r2SCAN meta-GGA predicts that V_In + 3 H near the a-HfO<sub>2</sub>/a-In<sub>2</sub>O<sub>3</sub> interface (3.0 Å into the a-In<sub>2</sub>O<sub>3</sub> from interface 1) (remark: one site in one model; a metastable level in HSE06; the glass itself may hold the carrier; includes a wider rearrangement of the stack; an unsure charge correction; the same calculation in HSE06 missed its lab check) has a +6/+4 trap level above the valence band edge of amorphous In<sub>2</sub>O<sub>3</sub> of 1.03 eV.